Computed values

The Fe_Pt defect in PtBaSi (P213, #198) (1-in-8 replacement) was studied in DFT (PBE), where its lattice constant a equals 6.697 Å, its mean distance from the doped site to its 3 nearest neighbours equals 2.346 Å and its change in volume per atom equals -0.417 %.

HfMnO3 (R3c, #161) was studied in DFT-LDA, where its lattice constant a equals 5.253 Å and its lattice constant c equals 14.23 Å.

Within DFT (PBE), the Te_I defect in Ba2OI2 (Ibam, #72) (doped with 12.5% tellurium) is found to have a lattice constant a of 7.745 Å, a lattice constant b of 14.02 Å, a lattice constant c of 6.832 Å, a mean distance from the doped site to its 10 nearest neighbours of 3.849 Å and a change in volume per atom of -0.174 %.

The Si_Ge defect in Y2MgGe2 (P4/mbm, #127) (doped with 25% silicon) was studied in DFT (PBEsol), where its lattice constant a equals 7.180 Å, its lattice constant c equals 4.185 Å, its mean distance from the doped site to its nearest neighbour equals 2.460 Å and its change in volume per atom equals -0.745 %.